Computed values

* scandium tantalum hydride Sc3TaH8 (I4/mmm): DFT-r2SCAN mass density 5.27 g/cm3, decomposition energy ΔE_d (compound minus competing phases) -17 meV atom⁻¹, energy of cohesion 3.86 eV/atom, DOS at E_F 0.11 per eV per atom
* half-Heusler MgPtSb (F-43m): DFT-r2SCAN mass density 9.09 g/cm3, decomposition energy ΔE_d (compound minus competing phases) -101 meV atom⁻¹, energy of cohesion 4.10 eV/atom, DOS at E_F 0.40 per eV per atom
* LiSiB (F-43m): DFT-r2SCAN mass density 2.28 g/cm3, energy of cohesion 3.91 eV/atom
* Nb2Co (I4/mcm): DFT-r2SCAN mass density 8.80 g/cm3, decomposition energy ΔE_d (compound minus competing phases) -9 meV atom⁻¹, energy of cohesion 5.96 eV/atom, DOS at E_F 0.83 per eV per atom
* Hf3RuRh4 (Pbam): DFT-PBEsol mass density 13.76 g/cm3, decomposition energy ΔE_d (compound minus competing phases) 27 meV atom⁻¹, DOS at E_F 0.55 per eV per atom
* mercury bismuth arsenide HgBiAs (P3m1): r2SCAN+rVV10 mass density 9.79 g/cm3, decomposition energy ΔE_d (compound minus competing phases) 84 meV atom⁻¹, energy of cohesion 2.06 eV/atom, DOS at E_F 0.27 per eV per atom
* barium copper oxide Ba2Cu3O5 (Cmmm): DFT-r2SCAN mass density 6.06 g/cm3, decomposition energy ΔE_d (compound minus competing phases) 29 meV atom⁻¹, energy of cohesion 4.61 eV/atom
* HfZr2Rh3 intermetallic (P-3m1): DFT-PBEsol mass density 10.83 g/cm3, decomposition energy ΔE_d (compound minus competing phases) 64 meV atom⁻¹, DOS at E_F 0.93 per eV per atom
* lithium zinc phosphide LiZnP (F-43m): DFT-r2SCAN mass density 3.69 g/cm3, decomposition energy ΔE_d (compound minus competing phases) -132 meV atom⁻¹, energy of cohesion 2.80 eV/atom
* lanthanum indium nitride La2InN (Cmcm): DFT-r2SCAN mass density 6.91 g/cm3, decomposition energy ΔE_d (compound minus competing phases) 45 meV atom⁻¹, energy of cohesion 4.83 eV/atom, DOS at E_F 0.56 per eV per atom
* Mn3Ni9Ga4 intermetallic (P4/mmm): DFT-r2SCAN mass density 8.58 g/cm3, decomposition energy ΔE_d (compound minus competing phases) 7 meV atom⁻¹, energy of cohesion 4.29 eV/atom, DOS at E_F 0.37 per eV per atom
* palladium gold germanide Pd20Au3Ge6 (Fm-3m): DFT-r2SCAN mass density 11.37 g/cm3, energy of cohesion 4.30 eV/atom, DOS at E_F 0.38 per eV per atom
* RaSiN2 (Cmce): DFT-r2SCAN mass density 7.24 g/cm3, decomposition energy ΔE_d (compound minus competing phases) -150 meV atom⁻¹, energy of cohesion 5.19 eV/atom
* Ca3Al2N4 (C2/c): DFT-r2SCAN mass density 3.21 g/cm3, decomposition energy ΔE_d (compound minus competing phases) -10 meV atom⁻¹, energy of cohesion 4.96 eV/atom [observed: Ca3Al2N4 (monoclinic, second polymorph): density 3.166 g/cm³ (single crystal, calculated from X-ray cell)]
* strontium nickel copper phosphide Sr3Ni2Cu4P6 (Immm): DFT-r2SCAN mass density 5.42 g/cm3, decomposition energy ΔE_d (compound minus competing phases) 41 meV atom⁻¹, energy of cohesion 4.08 eV/atom, DOS at E_F 0.37 per eV per atom
* titanium niobium carbide Ti2NbC (C2/m): DFT-r2SCAN mass density 5.83 g/cm3, decomposition energy ΔE_d (compound minus competing phases) 80 meV atom⁻¹, energy of cohesion 6.34 eV/atom, DOS at E_F 0.82 per eV per atom